rev-vdW-DF2 run on 3R-Lu2CCl2, sheet, 1 ML finished: hole conductivity effective mass (directional harmonic mean) = 0.728 m₀
r2SCAN meta-GGA run on CaY2Au2AgIn3 (Imm2) finished: D(E) averaged from about 0.4 eV below to about 0.4 eV above E_F = 0.412 states/eV per atom, polycrystalline shear modulus in the Voigt-Reuss-Hill approximation = 31.94 GPa, E_VRH = 84.19 GPa, Poisson's ratio (Hill) = 0.318, longitudinal wave speed c_L in a polycrystal = 3.749 km s⁻¹, polycrystalline transverse sound velocity = 1.936 km s⁻¹